ScCuGa (space group P-62m, hexagonal) by r2SCAN -> formation energy -0.5 eV/atom
Fe22ZnC6 (space group Fm-3m) by r2SCAN -> formation energy 0.1 eV/atom
Hf₂WZn (space group P4/mmm, tetragonal) by r2SCAN -> formation energy -0.1 eV/atom
AgAl (space group P4/nmm, tetragonal) by r2SCAN -> formation energy 0.0 eV/atom